{"compound": "amorphous SiO2 of ordinary density, built by bond switching", "system": "one NH3 molecule, at one cell's bottleneck, in a ring of 7 Si and 7 O atoms, centred 1.94 Å from the nearest atom of the undisturbed glass, closest contact H to O 1.79 Å", "method": "PBE0-D3(BJ) on r2SCAN+rVV10 geometries", "remark": "not checked against measurements; the glass is a bond-switching model", "activation energy for permeation, from the gas phase to the top of the easiest path through the glass [eV]": 0.28, "migration energy Em (deepest site to the peak of the lowest-barrier path across the glass) [eV]": 1.08}